Simulation summary

We ran r2SCAN+rVV10 on Zr(NMe2)4 adsorbed on Si(100)-(2×1), with one OH and one H on each dimer, and every OH on the same side of the row (coverage 0.85 per nm², intact) (remark: at best metastable, as a reacted form is lower in r2SCAN+rVV10) and found that its total Bader charge summed over the adsorbate atoms, net of nuclear charge is 0.12 e and its shift in the local vacuum level above the surface upon adsorption is -0.15 eV.
When H2S on an otherwise clean W(110) surface (coverage 0.88 per nm², intact) is calculated with r2SCAN+rVV10 (remark: at best metastable, as a reacted form is lower in r2SCAN+rVV10), the total Bader charge summed over the adsorbate atoms, net of nuclear charge is -0.22 e and the adsorbate-induced work-function shift, Δφ is -0.67 eV.
We ran rev-vdW-DF2 on atomic H adsorbed on Ru(0001) precovered with 2.0 CN per nm² (1.02 nm² cell) and found that its q_Bader(ads) is -0.26 e, its ΔWF on adsorption is 0.03 eV and its largest harmonic frequency of the adsorbed species is 1107 1/cm.
We ran rev-vdW-DF2 on CNC(CH3)NC on O/Rh(111) at an O precoverage of 9.9 atoms/nm² (1.01 nm² cell) (remark: the layer rearranges into a higher form than its reference, and a lower one may exist; the search may have missed a lower arrangement of the layer) and found that its q_Bader(ads) is -0.34 e, its ΔWF on adsorption is -0.95 eV and its largest harmonic frequency of the adsorbed species is 3070 1/cm.
We ran r2SCAN+rVV10 on Ti(NMe2)4 adsorbed on 4H-SiC(0001), with one H on each top Si atom (coverage 1.02 per nm², intact) and found that its total Bader charge summed over the adsorbate atoms, net of nuclear charge is -0.01 e and its shift in the local vacuum level above the surface upon adsorption is -0.06 eV.
When ZrCp(NMe2)3 adsorbed on α-cristobalite SiO2(101) with 4.9 Si-CH3 per nm² (coverage 0.61 per nm², intact) is calculated with r2SCAN+rVV10, the total Bader charge summed over the adsorbate atoms, net of nuclear charge is 0.02 e and the shift in the local vacuum level above the surface upon adsorption is -0.02 eV.
We ran r2SCAN+rVV10 on Sn(NMe2)4 adsorbed on bare MgO(100) (coverage 0.71 per nm², intact) and found that its total Bader charge summed over the adsorbate atoms, net of nuclear charge is -0.27 e and its shift in the local vacuum level above the surface upon adsorption is -0.06 eV.
We ran rev-vdW-DF2 on atomic Si adsorbed on Si-terminated C54-TiSi2(111) precovered with 8.8 Si per nm² (1.36 nm² cell) and found that its q_Bader(ads) is 0.03 e, its ΔWF on adsorption is -0.07 eV and its largest harmonic frequency of the adsorbed species is 204 1/cm.
We ran rev-vdW-DF2 on WO adsorbed on the Si-terminated (112) surface of tetragonal WSi2 and found that its q_Bader(ads) is 0.14 e, its ΔWF on adsorption, 1.24 nm² per adsorbate is 0.53 eV and its largest harmonic frequency of the adsorbed species is 927 1/cm.
When atomic Sc adsorbed on Al/Sc-terminated Al3Sc(111) is calculated with rev-vdW-DF2, the q_Bader(ads) is 0.86 e, the ΔWF on adsorption, 1.16 nm² per adsorbate is -0.81 eV and the largest harmonic frequency of the adsorbed species is 213 1/cm.
When CpH adsorbed on Ir(111), with a quarter layer of O in fcc hollows (2×2) (coverage 0.98 per nm², intact) is calculated with r2SCAN+rVV10 (remark: a bond of the surface opens), the total Bader charge summed over the adsorbate atoms, net of nuclear charge is 0.51 e and the adsorbate-induced work-function shift, Δφ is -1.06 eV.
We ran r2SCAN+rVV10 on BH3 adsorbed on bare anatase TiO2(101) (coverage 0.86 per nm², intact) and found that its total Bader charge summed over the adsorbate atoms, net of nuclear charge is 0.19 e and its shift in the local vacuum level above the surface upon adsorption is 0.39 eV.